DFT results

Q: What does DFT (r2SCAN) give for the B2Ir5Mg2Mn(001) surface (P4/mbm)?
A: The surface energy γ is 2.68 J m⁻².